| compound | symmetry | theory | result |
|---|---|---|---|
| orthorhombic GaAgTeSe | I2<sub>1</sub>2<sub>1</sub>2<sub>1</sub> | r2SCAN+rVV10 | highest phonon frequency 248 cm-1; highest longitudinal phonon frequency at gamma 248 cm-1; mean phonon frequency 127 cm-1; Debye temperature of the mean phonon frequency 243 K; widest phonon gap 33 cm-1; zero point energy 23.6 meV/atom |
| NbMnP | Pnma | r2SCAN | highest phonon frequency 415 cm-1; mean phonon frequency 249 cm-1; Debye temperature of the mean phonon frequency 478 K; widest phonon gap 71 cm-1; zero point energy 46.3 meV/atom; isochoric specific heat at 298 K 0.367 J/(g K) |
| orthorhombic Ba<sub>2</sub>OBr<sub>2</sub> | Ibam | r2SCAN+rVV10 | highest phonon frequency 422 cm-1; mean phonon frequency 134 cm-1; Debye temperature of the mean phonon frequency 258 K; widest phonon gap 81 cm-1; zero point energy 25.0 meV/atom; isochoric specific heat at 298 K 0.263 J/(g K) |
| monoclinic PaOBr<sub>3</sub> (protactinium oxytribromide) | C2/m | r2SCAN+rVV10 | highest phonon frequency 642 cm-1; mean phonon frequency 164 cm-1; Debye temperature of the mean phonon frequency 315 K; widest phonon gap 39 cm-1; zero point energy 30.6 meV/atom; isochoric specific heat at 298 K 0.236 J/(g K) |
| YMgScSe4 | Imma | r2SCAN+rVV10 | highest phonon frequency 312 cm-1; highest longitudinal phonon frequency at gamma 312 cm-1; mean phonon frequency 161 cm-1; Debye temperature of the mean phonon frequency 309 K; widest phonon gap 0 cm-1; zero point energy 30.0 meV/atom |
| tetragonal BiLaO<sub>2</sub>Te | I4mm | r2SCAN | highest phonon frequency 506 cm-1; highest longitudinal phonon frequency at gamma 495 cm-1; mean phonon frequency 198 cm-1; Debye temperature of the mean phonon frequency 380 K; widest phonon gap 53 cm-1; zero point energy 36.9 meV/atom |
| CaGaB3O7 | Cmme | r2SCAN | highest phonon frequency 1370 cm-1; highest longitudinal phonon frequency at gamma 1369 cm-1; mean phonon frequency 579 cm-1; Debye temperature of the mean phonon frequency 1110 K; widest phonon gap 0 cm-1; zero point energy 107.6 meV/atom |
| monoclinic GaBiCa<sub>2</sub>O<sub>6</sub> | P2<sub>1</sub>/c | r2SCAN | highest phonon frequency 675 cm-1; mean phonon frequency 318 cm-1; Debye temperature of the mean phonon frequency 610 K; widest phonon gap 22 cm-1; zero point energy 59.1 meV/atom; isochoric specific heat at 298 K 0.442 J/(g K) |